Within LAK on r2SCAN geometries, an O atom (bonded to 3 In; 3.13 Å from the defect) at an O vacancy (charge +2; the missing O was bonded to 2 In and 1 Ga; nearest metals In at 2.3 Å, Ga at 2.6 Å, In at 2.8 Å, Zn at 3.0 Å and In at 3.8 Å) in amorphous In-Ga-Zn oxide (In:Ga:Zn = 4:1:1) (remark: such values missed their lab check; a learned potential made the glass) is found to have a quadrupole coupling C_Q of ¹⁷O of 3.87 MHz.
Within rev-vdW-DF2, the reaction Zn(C2H5)2* → Zn(C2H5)* + C2H5* on Ru(0001) precovered with 4.9 C2H5 per nm² (1.02 nm² cell) (remark: this method missed its lab check on clean surfaces' barriers; an adsorbed state may be short-lived; the layer has a lower arrangement that the search missed; the search may have missed a lower arrangement of the layer; no saddle, as the path falls straight to the products) is found to have an energy of the proposed path's top above the adsorbed reactant of 0.15 eV.
Within r2SCAN meta-GGA, AlSb (space group No. 216) ((111)[1-10] shear loading, all other σij = 0) is found to have a lowest phonon frequency (over a small supercell's wavevectors without the translations, negative if imaginary, at 28% shear strain) of 0.96 THz.
the aqueous cleavage of the Si-H bond of Si(OSiH3)(SiH3)2-H (a cluster model of silicon's native oxide) by HF with H3O⁺ (3 additional explicit water molecules, 1 M preassociated etchant, associative pathway) was studied in r2SCAN-D4/SMD//B3LYP-D4 (remark: this method missed its lab check), where its Gibbs energy of the product complex relative to the separated reactants (25 °C) equals -56.5 kJ/mol.
Within r2SCAN meta-GGA, Mo segregant at the O-terminated Ir(111)/SiO2(0001) coincidence interface (SiO2 as α-quartz) (interfacial solute density of one atom per 0.83 nm², 13:4 surface cells in coincidence at 13.9°, SiO2 side strained by -0.4% and -0.4%) (remark: this method missed its lab check; an idealized interface, with no sites tried inside the SiO2; the partner has distorted; the fracture surfaces are metastable; the bare oxygen-rich face may have a lower form) is found to have a Rice-Wang change in the work of separation per solute atom (negative if embrittling) (solute on the Ir fracture surface) of 0.81 eV and a change in the work of separation per area (solute on the Ir fracture surface) of 0.16 J/m².
Within rev-vdW-DF2//r2SCAN+rVV10, the reaction NH3(g) → NH2* + H* (dissociative adsorption; NH2 goes to the Ga atom and H to the N atom) at two bonded surface atoms (bare Ga and bare N) on clean (10-10) surface of GaN strained in-plane by −1.5% (1.28 nm² surface cell) (remark: r2SCAN+rVV10 missed its lab check on barriers; a state may be no true minimum) is found to have a reverse barrier of 1.10 eV.
(110) cleavage of AsB (space group No. 216) (cleaved between atomic layers 1.69 Å apart, each surface terminated by both B and As) was studied in r2SCAN meta-GGA, where its rigid separation energy (at a rigid opening of 0.15 Å) equals 0.153 J/m², its rigid separation energy (at a rigid opening of 0.3 Å) equals 0.524 J/m², its rigid separation energy (at a rigid opening of 0.45 Å) equals 1.014 J/m², its rigid separation energy (at a rigid opening of 0.6 Å) equals 1.551 J/m², its rigid separation energy (at a rigid opening of 0.8 Å) equals 2.267 J/m² and its rigid separation energy (at a rigid opening of 1.05 Å) equals 3.072 J/m².
β-phase Ga2O3 (C2/m) at a doping level of 3.2×10²¹ cm⁻³ (Ta substituting for 8.33% of the Ga atoms) (neutral impurity under periodic boundary conditions, site surrounded by 6 O, site-symmetry group m (Cs), cell held at the undoped r2SCAN lattice, without spin-orbit coupling) was studied in HSE06 on r2SCAN geometries (remark: this method missed its lab check; dopant states pin the Fermi level, so the carrier count is an estimate), where its rise of the absorption edge (undoped host with as many electrons in rigid bands) equals 1.573 eV, its optical effective mass (undoped host with as many electrons in rigid bands) equals 0.498 m_e and its unscreened plasma energy (undoped host with as many electrons in rigid bands) equals 2.37 eV.
The reaction Hf(OiPr)3* + Cl* + iPrOH(g) → Hf(OiPr)4* + HCl(g) at a top Hf atom (originally bonded to 4 O and 3 Cl) on Cl-terminated m-HfO2(-111) (9.2 Cl nm⁻²) (1.31 nm² surface cell) was studied in rev-vdW-DF2//r2SCAN+rVV10 (remark: not checked against measurements; a state may be metastable; includes the strain of a crowded layer; may include a rearrangement of the surface), where its reaction energy of the ligand's uptake equals 0.64 eV.
Within HSE06 hybrid DFT, Hf-site Zn near the a-HfO2/a-In3GaZn2O8 interface (d = 0.9 Å from interface 2 into a-HfO2, local coordination 8 × O) (remark: one site in one model; includes a wider rearrangement of the stack; involves a charge at which the stack's own anions bond to each other; this method missed its lab check) is found to have an effective correlation energy U (charge 0) of 1.19 eV and an effective correlation energy U (charge -1) of -0.67 eV.
The reaction O-H* + O-TiI3* → (O)2TiI2* + HI (later ligand exchange; following O-H* + TiI4 → O-TiI3* + HI; the grafted Ti is bonded to one O and one OH of the surface) on OH-covered a-SiO2 with 4.1 OH nm⁻² (1.45 nm² surface cell) was studied in ωB97M-V//r2SCAN+rVV10 with a CCSD(T) cluster correction (remark: r2SCAN+rVV10 missed its lab check on barriers; one patch of a glass that a learned potential made), where its activation barrier equals 0.60 eV and its reverse barrier (from the adsorbed products) equals 0.46 eV.
The reaction CoCp(CO)2 → Co(C5H5)(CO)* + CO* (dissociative adsorption) on Al(111) surface, no adsorbates or surface termination groups (1.10 nm² surface cell) was studied in r2SCAN+rVV10 (remark: not checked against measurements), where its adsorption energy before reaction (negative if bound) equals -1.32 eV, its reaction energy (from the separated reactants to the product) equals -0.58 eV and its reaction energy (from the separated reactants to the product, at the best site found) equals -0.70 eV.
Within HSE06 hybrid DFT, Mo_i in inverse spinel O4SnZn2 (space group No. 91) (remark: a lower state may be missing; less sure for a partly filled d or f shell; an unsure finite-size correction; a charge may not be stable; the host's gap may be too narrow; this method missed its lab check) is found to have a transition level above valence band (+6/+5) of 0.81 eV and a transition level below conduction band (+6/+5) of 2.50 eV.
RuO4 on the OH/H-terminated Si0.5Ge0.5(100) surface (OH on each dimer's Si, H on its Ge, on alternate sides of the row) (coverage 0.82 per nm², reacted: split into RuO2 (on Ge and Si), O (on Si) and O (on Ge and Si), 2 Ru-O bonds opened) was studied in HSE06-D3//r2SCAN+rVV10 (remark: not checked against measurements; one random arrangement of the alloy; other products may be lower), where its reactive adsorption energy from the gas (negative if exothermic) equals -8.12 eV.
An O atom (of a hydroxyl; neighbours Zn at 2.03 Å (which has 4 O), In at 2.23 Å (5 O), In at 2.24 Å (6 O); H at 0.969 Å; 0.97 Å from the defect) at interstitial H (charge +1; as a hydroxyl; nearest metals Zn at 2.3 Å, In at 2.4 Å, In at 2.6 Å, In at 2.7 Å and In at 3.5 Å) in amorphous mixed oxide of indium, gallium and zinc in the atomic proportions 3:2:1 (convolved with a 1 eV broadening function, energies calibrated on the observed peak of ZnO) was studied in LAK with a full core hole on r2SCAN geometries (remark: not checked against measurements; a learned potential made the glass), where its peak cross-section of the O K-edge absorption (1st of 3 peaks) equals 1.05 Mb, its peak cross-section of the O K-edge absorption (2nd of 3 peaks) equals 1.10 Mb and its peak cross-section of the O K-edge absorption (3rd of 3 peaks) equals 0.70 Mb.
Within r2SCAN on HSE06 geometries, C on Al's site next to Mg on Al's site in α-Al2O3 (space group R-3c) (charge -1, spin 1/2, about C1 symmetry, nucleus: Al with 6 O at 1.82 to 2.12 Å, 3.18 Å from the atom with the most spin) is found to have a quadrupole coupling eQVzz/h of ²⁷Al of 5.23 MHz and a net spin on the atom (in its Voronoi cell) of 0.010 electrons.
one Mg atom filling a single Ni vacancy 1.4 Å beneath the Al-terminated (100) facet of NiAl was studied in rev-vdW-DF2 (remark: this method missed its lab check on pure metals), where its segregation energy (from the like site 4.3 Å deep, negative if this site is favored) equals -0.23 eV.
An In atom (bonded to 6 O at 2.16 to 2.24 Å) in non-crystalline In-Zn oxide of metal composition In:Zn = 5:1 (melt-quench model no. 7, without defects) was studied in HSE06 on r2SCAN geometries (remark: such values missed their lab check, which had only other elements; a learned potential made the glass), where its quadrupole coupling C_Q of ¹¹⁵In equals -139 MHz.
Within r2SCAN+rVV10 with HSE06 band edges, I_Se in ordered GeSe0.25S0.75 (space group No. 2) (chemically ordered alloy, growth conditions giving the lowest formation energy, Δμ(I) = -1.06 eV, Δμ(Se) = -0.48 eV with respect to elemental I and Se) (remark: not checked against measurements) is found to have a formation energy with Fermi level at valence band top (charge +1) of 0.86 eV and a formation energy with Fermi level in mid gap of 1.67 eV.
Within LAK ΔSCF on r2SCAN geometries, an O atom (of a hydroxyl; neighbours Zn at 2.06 Å (which has 4 O), Ga at 2.07 Å (6 O), In at 2.50 Å (4 O); H at 0.971 Å; 0.97 Å from the defect) at interstitial H (charge -1; as a hydroxyl; nearest metals Ga at 2.4 Å, Zn at 2.5 Å, In at 2.6 Å, Zn at 2.8 Å and Zn at 2.8 Å) in amorphous mixed oxide of indium, gallium and zinc in the atomic proportions 1:3:2 (remark: a learned potential made the glass; metals trap two of the electrons, and in HSE06 such forms are almost never as stable as charge +1; without the cell's charged background, about 0.2 eV higher per unit of positive charge) is found to have a core-level O 1s binding-energy shift (relative to its element's mean in the defect-free film) of 1.50 eV.
Within r2SCAN on PBEsol geometries, randomly placed Sn atoms on Al sites in CuAl2 (space group I4/mcm) (11.9 per 100 lattice sites, or 18% of the Al sites) is found to have a rough share of the projected density of states at the Fermi level (on Cu) of 46 %, a rough share of the projected density of states at the Fermi level (on Al) of 32 % and a rough share of the projected density of states at the Fermi level (on Sn) of 22 %.
the aqueous conversion of [Ce(C3H2O4)2(OH)(H2O)2]²⁻ (distorted pentagonal bipyramidal, doublet, ligand bound by 4 carboxyl O) to [Ce(C3H2O4)2(OH)(H2O)]²⁻ (octahedral, doublet, ligand bound by 4 carboxyl O) (balanced by liquid water; ligand, in any protonation state: malonate) was studied in r2SCAN-D4/SMD//B3LYP-D4 with no outer waters (remark: not checked against measurements; Ce's f orbital was held fixed, which can move it by several kJ/mol), where its standard Gibbs energy change at 25 °C equals -2.0 kJ/mol.
the transition state of the gas-phase oxygen transfer Ir(EtCp)(CO) + N2O → IrO(EtCp)(CO) + N2 (reaction step 1 of 2 on the singlet potential energy surface) was studied in ωB97X-D3(BJ), where its N-O distance (bond that the reaction breaks) equals 1.25 Å, its N-O Mayer bond order (bond that the reaction breaks) equals 1.18, its Ir-O distance (bond that the reaction forms) equals 2.17 Å and its Ir-O Mayer bond order (bond that the reaction forms) equals 0.33.
Within r2SCAN meta-GGA, a Zn atom (bonded to 4 O; 2.78 Å from the defect) at an O vacancy (charge +2; the missing O was bonded to 2 In and 2 Zn; nearest metals In at 2.1 Å, Zn at 2.4 Å, In at 2.6 Å, Zn at 2.8 Å and Zn at 2.8 Å) in amorphous mixed oxide of indium, gallium and zinc in the atomic proportions 5:1:3 (remark: not checked against measurements; a learned potential made the glass; includes a lasting rearrangement of the glass; without the cell's charged background, about 0.2 eV higher per unit of positive charge; with the core hole its sign may differ) is found to have an initial-state Zn 1s binding-energy shift (relative to its element's mean in the defect-free film) of 0.02 eV and an initial-state Zn 1s binding-energy shift (relative to the same atom without the defect) of -0.02 eV.